{"formula": "cubic RuSi2", "sg": "Fm-3m", "xc": "CHGNet 0.3.0 (machine-learned potential)", "remark": "doubtful: the cell is unstable against strain in DFT", "elastic stiffness coefficient c11 [GPa]": 157.7, "elastic stiffness coefficient c12 [GPa]": 173.2, "elastic stiffness coefficient c44 [GPa]": 7.24}
{"formula": "trigonal B3SbN2As2", "sg": "P3m1", "xc": "PET-OMAD-S (machine-learned potential)", "elastic stiffness coefficient c11 [GPa]": 142.6, "elastic stiffness coefficient c12 [GPa]": 175.6, "elastic stiffness coefficient c13 [GPa]": 24.94, "elastic stiffness coefficient c33 [GPa]": 122.2, "elastic stiffness coefficient c44 [GPa]": -16.03}
{"formula": "tetragonal Rb5PF2", "sg": "P4/mmm", "xc": "PET-MAD-S 1.6+D3(BJ) (machine-learned potential)", "elastic stiffness coefficient c11 [GPa]": 37.25, "elastic stiffness coefficient c12 [GPa]": 7.65, "elastic stiffness coefficient c13 [GPa]": 2.09, "elastic stiffness coefficient c33 [GPa]": 23.32, "elastic stiffness coefficient c44 [GPa]": -0.12}
{"formula": "rhombohedral NaICl2", "sg": "R-3m", "xc": "DFT (PBE)", "remark": "doubtful: the cell is unstable against strain in DFT", "elastic stiffness coefficient c11 [GPa]": 11.88, "elastic stiffness coefficient c12 [GPa]": 24.74, "elastic stiffness coefficient c13 [GPa]": 4.35, "elastic stiffness coefficient c33 [GPa]": 17.59, "elastic stiffness coefficient c44 [GPa]": 6.19}
{"formula": "cubic Ru", "sg": "Im-3m", "xc": "DFT-LDA", "remark": "doubtful: the cell is unstable against strain in DFT", "elastic stiffness coefficient c11 [GPa]": 71.68, "elastic stiffness coefficient c12 [GPa]": 464.6, "elastic stiffness coefficient c44 [GPa]": 207.4}
{"formula": "NaCuCdTe2", "sg": "P-4m2", "xc": "PET-OMat-S (machine-learned potential)", "elastic stiffness coefficient c11 [GPa]": 57.66, "elastic stiffness coefficient c12 [GPa]": 19.61, "elastic stiffness coefficient c13 [GPa]": 26.56, "elastic stiffness coefficient c33 [GPa]": 59.94, "elastic stiffness coefficient c44 [GPa]": -20.50}
{"formula": "Cs2PtAuO6", "sg": "Fm-3m", "xc": "SevenNet-l3i5 (machine-learned potential)", "elastic stiffness coefficient c11 [GPa]": 2.78, "elastic stiffness coefficient c12 [GPa]": 90.29, "elastic stiffness coefficient c44 [GPa]": 40.21}
{"formula": "VSiCSn", "sg": "P3m1", "xc": "PET-OMat-S (machine-learned potential)", "elastic stiffness coefficient c11 [GPa]": 79.41, "elastic stiffness coefficient c12 [GPa]": 26.27, "elastic stiffness coefficient c13 [GPa]": 44.82, "elastic stiffness coefficient c33 [GPa]": 219.9, "elastic stiffness coefficient c44 [GPa]": -41.24}
{"formula": "rhombohedral MoCu", "sg": "R-3m", "xc": "MACE-MPA-0 (machine-learned potential)", "elastic stiffness coefficient c11 [GPa]": 239.0, "elastic stiffness coefficient c12 [GPa]": 211.7, "elastic stiffness coefficient c13 [GPa]": 130.9, "elastic stiffness coefficient c33 [GPa]": 325.7, "elastic stiffness coefficient c44 [GPa]": 52.39}
{"formula": "B2 TiRh", "sg": "Pm-3m", "xc": "DFT (PBE)", "remark": "doubtful: the cell is unstable against strain in DFT", "elastic stiffness coefficient c11 [GPa]": 146.9, "elastic stiffness coefficient c12 [GPa]": 207.1, "elastic stiffness coefficient c44 [GPa]": 59.43}
{"formula": "tetragonal PbO", "sg": "P42/mmc", "xc": "DFT (PBE)", "elastic stiffness coefficient c11 [GPa]": 85.03, "elastic stiffness coefficient c12 [GPa]": 22.74, "elastic stiffness coefficient c13 [GPa]": 48.44, "elastic stiffness coefficient c33 [GPa]": 152.3, "elastic stiffness coefficient c44 [GPa]": 14.11}
{"formula": "rhombohedral TaNbCSi", "sg": "R3m", "xc": "PET-OMAD-S (machine-learned potential)", "elastic stiffness coefficient c11 [GPa]": 245.4, "elastic stiffness coefficient c12 [GPa]": 139.9, "elastic stiffness coefficient c13 [GPa]": 168.1, "elastic stiffness coefficient c33 [GPa]": 292.7, "elastic stiffness coefficient c44 [GPa]": -22.11}
{"formula": "cubic ZnCo", "sg": "Pm-3m", "xc": "DFT-LDA", "elastic stiffness coefficient c11 [GPa]": 268.5, "elastic stiffness coefficient c12 [GPa]": 191.0, "elastic stiffness coefficient c44 [GPa]": 161.0, "Poisson's ratio (Voigt–Reuss–Hill average)": 0.315}
{"formula": "rhombohedral NaTaS3", "sg": "R3c", "xc": "DFT (PBEsol)", "remark": "doubtful: the cell is unstable against strain in DFT", "elastic stiffness coefficient c11 [GPa]": 96.39, "elastic stiffness coefficient c12 [GPa]": 67.22, "elastic stiffness coefficient c13 [GPa]": 45.49, "elastic stiffness coefficient c33 [GPa]": 80.08, "elastic stiffness coefficient c44 [GPa]": -17.78}
{"formula": "Cu2Se", "sg": "Pn-3m", "xc": "revPBE", "elastic stiffness coefficient c11 [GPa]": 42.92, "elastic stiffness coefficient c12 [GPa]": 40.42, "elastic stiffness coefficient c44 [GPa]": 0.26}
{"formula": "rhombohedral ReMnPt4Ga2", "sg": "R-3m", "xc": "PET-OMat-S (machine-learned potential)", "elastic stiffness coefficient c11 [GPa]": 235.9, "elastic stiffness coefficient c12 [GPa]": 188.2, "elastic stiffness coefficient c13 [GPa]": 136.8, "elastic stiffness coefficient c33 [GPa]": 195.1, "elastic stiffness coefficient c44 [GPa]": 8.67}
{"formula": "Ca2HgH6", "sg": "I4/mmm", "xc": "PET-OMAD-S (machine-learned potential)", "elastic stiffness coefficient c11 [GPa]": 89.50, "elastic stiffness coefficient c12 [GPa]": 14.02, "elastic stiffness coefficient c13 [GPa]": 38.99, "elastic stiffness coefficient c33 [GPa]": 70.56, "elastic stiffness coefficient c44 [GPa]": -15.82}
{"formula": "GaSbBN3", "sg": "P3m1", "xc": "PET-OMAD-S (machine-learned potential)", "elastic stiffness coefficient c11 [GPa]": 275.0, "elastic stiffness coefficient c12 [GPa]": 178.4, "elastic stiffness coefficient c13 [GPa]": 56.89, "elastic stiffness coefficient c33 [GPa]": 307.1, "elastic stiffness coefficient c44 [GPa]": -132.6}
{"formula": "tetragonal Ag", "sg": "I4/mmm", "xc": "EAM (force field)", "remark": "doubtful: the cell is unstable against strain in DFT", "elastic stiffness coefficient c11 [GPa]": 97.82, "elastic stiffness coefficient c12 [GPa]": 114.7, "elastic stiffness coefficient c13 [GPa]": 91.71, "elastic stiffness coefficient c33 [GPa]": 105.7, "elastic stiffness coefficient c44 [GPa]": 43.21}
{"formula": "cubic TaCo", "sg": "Pm-3m", "xc": "EAM (force field)", "remark": "not the ground state", "elastic stiffness coefficient c11 [GPa]": 152.3, "elastic stiffness coefficient c12 [GPa]": 166.6, "elastic stiffness coefficient c44 [GPa]": 91.53}
{"formula": "tetragonal NaBr2F", "sg": "P4/mmm", "xc": "PET-MAD-S 1.6 (machine-learned potential)", "remark": "doubtful: the cell is unstable against strain in DFT", "elastic stiffness coefficient c11 [GPa]": 52.03, "elastic stiffness coefficient c12 [GPa]": -1.71, "elastic stiffness coefficient c13 [GPa]": 7.99, "elastic stiffness coefficient c33 [GPa]": 100.9, "elastic stiffness coefficient c44 [GPa]": -4.63}
{"formula": "trigonal BiGaN2", "sg": "P3m1", "xc": "DFT-LDA", "remark": "doubtful: the cell is unstable against strain in DFT", "elastic stiffness coefficient c11 [GPa]": 224.7, "elastic stiffness coefficient c12 [GPa]": 83.04, "elastic stiffness coefficient c13 [GPa]": 44.71, "elastic stiffness coefficient c33 [GPa]": 108.2, "elastic stiffness coefficient c44 [GPa]": -65.15}
{"formula": "cubic SnS", "sg": "Fm-3m", "case": "in the unit cell of GeS", "xc": "PET-OMat-S (machine-learned potential)", "elastic stiffness coefficient c11 [GPa]": 289.6, "elastic stiffness coefficient c12 [GPa]": 17.84, "elastic stiffness coefficient c44 [GPa]": -11.82}
{"formula": "B2 PtAl", "sg": "Pm-3m", "xc": "CHGNet 0.3.0 (machine-learned potential)", "elastic stiffness coefficient c11 [GPa]": 168.2, "elastic stiffness coefficient c12 [GPa]": 187.4, "elastic stiffness coefficient c44 [GPa]": 45.88}
{"formula": "rhombohedral ordered In0.5Ga0.5AlSe3", "sg": "R3", "xc": "MACE-MPA-0 (machine-learned potential)", "elastic stiffness coefficient c11 [GPa]": 86.35, "elastic stiffness coefficient c12 [GPa]": 62.42, "elastic stiffness coefficient c13 [GPa]": 21.82, "elastic stiffness coefficient c33 [GPa]": 55.82, "elastic stiffness coefficient c44 [GPa]": -1.70}
{"formula": "Fe4C", "sg": "Pm-3m", "case": "on the lattice of Fe4N", "xc": "r2SCAN meta-GGA", "remark": "doubtful", "elastic stiffness coefficient c11 [GPa]": 240.4, "elastic stiffness coefficient c12 [GPa]": 189.9, "elastic stiffness coefficient c44 [GPa]": -67.53}
{"formula": "cubic ScFeS3", "sg": "Pm-3m", "xc": "SevenNet-0 (machine-learned potential)", "elastic stiffness coefficient c11 [GPa]": 184.1, "elastic stiffness coefficient c12 [GPa]": 74.81, "elastic stiffness coefficient c44 [GPa]": -0.67}
{"formula": "GaSbSe2Te", "sg": "R3m", "xc": "MACE-MPA-0+D3(BJ) (machine-learned potential)", "remark": "doubtful: the cell is unstable against strain in DFT", "elastic stiffness coefficient c11 [GPa]": 54.20, "elastic stiffness coefficient c12 [GPa]": 60.13, "elastic stiffness coefficient c13 [GPa]": 27.55, "elastic stiffness coefficient c33 [GPa]": 53.34, "elastic stiffness coefficient c44 [GPa]": 1.12}
{"formula": "cubic HfWSi", "sg": "F-43m", "xc": "MACE-MPA-0 (machine-learned potential)", "elastic stiffness coefficient c11 [GPa]": 141.5, "elastic stiffness coefficient c12 [GPa]": 129.9, "elastic stiffness coefficient c44 [GPa]": -66.58}
{"formula": "BaZrS3", "sg": "P63/mmc", "xc": "PET-OMat-S (machine-learned potential)", "elastic stiffness coefficient c11 [GPa]": 74.03, "elastic stiffness coefficient c12 [GPa]": 30.97, "elastic stiffness coefficient c13 [GPa]": 13.17, "elastic stiffness coefficient c33 [GPa]": 93.76, "elastic stiffness coefficient c44 [GPa]": -9.86}
{"formula": "AgPt7", "sg": "Fm-3m", "xc": "GFN1-xTB (tight binding)", "elastic stiffness coefficient c11 [GPa]": 193.7, "elastic stiffness coefficient c12 [GPa]": 182.8, "elastic stiffness coefficient c44 [GPa]": -4.01}
{"formula": "tetragonal GeO", "sg": "P4/nmm", "xc": "rev-vdW-DF2", "remark": "doubtful: the cell is unstable against strain in DFT", "elastic stiffness coefficient c11 [GPa]": 108.5, "elastic stiffness coefficient c12 [GPa]": 122.6, "elastic stiffness coefficient c13 [GPa]": 10.40, "elastic stiffness coefficient c33 [GPa]": 44.33, "elastic stiffness coefficient c44 [GPa]": 26.49}